At the DFT-PBEsol level, a (11-20)-oriented BaPdNiGa surface (space group R3m, no. 160) (8.6 Å thick layer) shows an average DOS within approximately ±0.2 eV of the Fermi level of 0.562 states/eV per atom. At the DFT-PBEsol level, a (10-10)-oriented La2Cu3Al surface (space group P63/mmc, no. 194) (9.6 Å thick layer) shows an average DOS within approximately ±0.2 eV of the Fermi level of 0.738 states/eV per atom. According to r2SCAN+SOC, a (110)-oriented Ba2SrCa surface (space group F-43m, no. 216) (6.6 Å thick layer) (remark: doubtful) has an average DOS within approximately ±0.2 eV of the Fermi level of 1.389 states/eV per atom. At the WC level, a (100)-oriented SrRhGa3 surface (space group I4mm, no. 107) (8.7 Å thick layer) shows an average DOS within approximately ±0.2 eV of the Fermi level of 0.635 states/eV per atom. At the DFT-HSE06 level, a (10-10)-oriented Ti3Co2Au3 surface (space group P-62m, no. 189) (17.6 Å thick layer) shows an average DOS within approximately ±0.2 eV of the Fermi level of 0.521 states/eV per atom. According to DFT-r2SCAN, a (11-20)-oriented CoPt2Pd surface (space group R-3m, no. 166) (8.1 Å thick layer) has an average DOS within approximately ±0.2 eV of the Fermi level of 0.976 states/eV per atom, a near-EF spin polarization of -54.13 % and a maximum atom-resolved spin moment of 2.258 μB. At the DFT-r2SCAN level, a (11-20)-oriented Ta2CN surface (space group P-6m2, no. 187) (4.5 Å thick layer) (remark: doubtful) shows an average DOS within approximately ±0.2 eV of the Fermi level of 0.663 states/eV per atom. At the r2SCAN+rVV10 level, the (100) surface of CaRhSb2 (space group P4/nmm) (8.6 Å film) (remark: doubtful) shows an average DOS within approximately ±0.2 eV of the Fermi level of 0.280 states/eV per atom. According to BEEF-vdW, a (110)-oriented Zr2CrZn surface (space group P4/mmm, no. 123) (4.6 Å thick layer) has an average DOS within approximately ±0.2 eV of the Fermi level of 1.085 states/eV per atom, a near-EF spin polarization of -19.34 % and a maximum atom-resolved spin moment of 2.459 μB. At the DFT (LDA) level, a (101)-oriented Ti2Ag surface (space group I4/mmm, no. 139) (11.3 Å thick layer) shows an average DOS within approximately ±0.2 eV of the Fermi level of 1.132 states/eV per atom. At the MVS level, a (100)-oriented UPAs surface (space group P4/nmm, no. 129) (9.5 Å thick layer) shows an average DOS within approximately ±0.2 eV of the Fermi level of 0.418 states/eV per atom, a near-EF spin polarization of 60.20 % and a maximum atom-resolved spin moment of 2.364 μB. According to optB88-vdW, Y2Cu2Ga (space group Cmmm, no. 65) has an average DOS within approximately ±0.2 eV of the Fermi level of 0.705 states/eV per atom. According to DFT-r2SCAN, the (001) surface of FeAs4 (space group C2/m) (13.9 Å film) has an average DOS within approximately ±0.2 eV of the Fermi level of 0.351 states/eV per atom. At the r2SCAN+rVV10 level, the (100) surface of CaFeCoC2 (space group I-4m2) (5.1 Å film) shows an average DOS within approximately ±0.2 eV of the Fermi level of 0.455 states/eV per atom. At the BEEF-vdW level, a (001)-oriented Sc4AsSe4 surface (space group I4/m, no. 87) (5.4 Å thick layer) shows an average DOS within approximately ±0.2 eV of the Fermi level of 0.609 states/eV per atom. According to DFT-PBEsol, Sc5GeTe4 (space group I4/m, no. 87) has an average DOS within approximately ±0.2 eV of the Fermi level of 0.617 states/eV per atom, a polycrystalline shear modulus in the Voigt-Reuss-Hill approximation of 37.51 GPa, a Young's modulus (Voigt–Reuss–Hill average) of 95.47 GPa, an elastic stiffness constant C11 of 138.2 GPa, an elastic stiffness constant C12 of 41.36 GPa and an elastic stiffness constant C13 of 23.22 GPa.